First-principles data

- Si in Fd-3m, interstitial K at the Lomer edge dislocation, Burgers vector 1/2⟨110⟩, line along ⟨110⟩, glide plane (001), core structure: 5/7 ring, one defect per 15.4 Å of line: HSE06 on r2SCAN geometries (remark: the same calculation in r2SCAN missed its lab check; the crystal between the cell's cores is strongly sheared) E_b to the dislocation (E_b > 0 attractive), E_F − E_VBM = 0.23 eV 3.51 eV, E_b to the dislocation (E_b > 0 attractive), E_F − E_VBM = 0.93 eV 3.40 eV
- free-standing (001) slab of antipolar orthorhombic (Pbca) Hf₀.₅Zr₀.₅O₂ with 6 cation layers, Miller indices referred to a 10.0 × 5.2 × 5.1 Å cell, alternating Hf and Zr planes, under -3% biaxial strain, clean surfaces: r2SCAN+rVV10 (remark: this method missed its lab check) percentage change from bulk in the separation of cation layers 1 and 2 (labelled from the surface inwards, mean of upper and lower faces) -1.1 %, percentage change from bulk in the separation of cation layers 2 and 3 (labelled from the surface inwards, mean of upper and lower faces) 0.1 %, percentage change from bulk in the separation of cation layers 3 and 4 (labelled from the surface inwards, mean of upper and lower faces) -0.1 %